Simulation summary

formula; symmetry; theory; Debye mean of the sound speeds [km/s]; highest sound speed in any direction [km/s]; lowest sound speed in any direction [km/s]; acoustic impedance of a polycrystal [MRayl]; least lattice thermal conductivity at 300 K by Cahill's model [W/(m K)]
KNbO2(SeO4)·H2O; P21/c; DFT (r2SCAN); 2.49; 4.84; 1.82; 13.8; 0.79